Calculated properties

Compound & Symmetry & Functional & Result \\
\hline
orthorhombic Ni3GeS5 & #63 & r2SCAN+rVV10 & ρ_calc 4.25 g cm⁻³; E_compound − E_competing phases 270 meV per atom; E_coh 4.00 eV per atom; total density of states (TDOS) at E_F 0.51 per eV per atom \\
orthorhombic Cs4CuGaTe4 & #50 & r2SCAN+rVV10 & ρ_calc 4.70 g cm⁻³; E_compound − E_competing phases 22 meV per atom; E_coh 3.00 eV per atom \\
tetragonal Hf2VMoSb2 & #115 & r²SCAN & ρ_calc 10.63 g cm⁻³; E_compound − E_competing phases 156 meV per atom; E_coh 4.99 eV per atom; total density of states (TDOS) at E_F 0.65 per eV per atom \\
orthorhombic Ti5NiN & #36 & r²SCAN & ρ_calc 5.20 g cm⁻³; E_compound − E_competing phases 65 meV per atom; E_coh 5.39 eV per atom; total density of states (TDOS) at E_F 0.94 per eV per atom \\